Simulation summary

Compound & Case & Theory & Remark & Electron affinity [eV] \\
\hline
chromium(III) oxide chloride (CrOCl) & nanosheet & optB86b-vdW & - & 5.0 \\
tungsten(IV) sulfide (WS2) & nanosheet & HSEsol & - & 3.9 \\
Pb2SSe & sheet, +1% uniaxial strain along a shortest lattice vector & DFT-LDA & doubtful & 3.5 \\
Sn3S2Te3Se & nanosheet & DFT (PBEsol) & doubtful & 5.4 \\
PbCl2 & sheet & SCAN & - & 4.2 \\
ordered W0.5Mo0.5SSe & nanosheet & PBE+rVV10L & doubtful & 3.7 \\
W3S5Se & sheet, +2.25% uniaxial strain along a shortest lattice vector & DFT (PBE) & doubtful & 3.9 \\
InSe & sheet & DFT (PBE) & - & 3.8 \\
ordered W0.5Mo0.5STe & nanosheet, +1% in-plane biaxial strain & HSE06@PBE & - & 3.7 \\
dibismuth tritelluride (Bi2Te3) & nanosheet & DFT (PBEsol) & - & 4.5 \\
hafnium(IV) sulfide (HfS2) & nanosheet, uniaxially strained by -2% along a shortest lattice vector & DFT (PBE) & - & 5.1 \\
Ga5InTe6 & nanosheet, +2.4% in-plane biaxial strain & PBE0@PBE & - & 3.3 \\
germanous oxide (GeO) & nanosheet & DFT (PBE) & - & 3.4 \\
Sb2SeTe2 & nanosheet & DFT (PBEsol) & doubtful & 4.1 \\
ZrHf2S6 & nanosheet & HSEsol & - & 5.1 \\
ordered In0.5Ga0.5Se & nanosheet, uniaxially strained by +3.2% along a shortest lattice vector & DFT (PBE) & doubtful & 4.6 \\
CrGeTe3 & sheet, +2.4% biaxial strain in its plane & DFT (PBE) & - & 4.6 \\
GaSBr & sheet, +1% biaxial strain in its plane & PBEsol+SOC & - & 4.9 \\
W3S4Se2 & sheet, +1.2% biaxial strain in its plane & DFT-LDA & doubtful & 4.0 \\
tin(IV) oxide (SnO2) & nanosheet & DFT-LDA & - & 6.2 \\
Ge4Te3S & sheet & DFT (PBE) & - & 3.4 \\
MoSSe & sheet, +3% biaxial strain in its plane & DFT (r2SCAN) & - & 4.7 \\
PbFI & nanosheet, +1.5% in-plane biaxial strain & hybrid DFT (HSE06) & - & 4.1 \\
SbVC2 & sheet, +1.2% biaxial strain in its plane & DFT (r2SCAN) & doubtful & 5.3 \\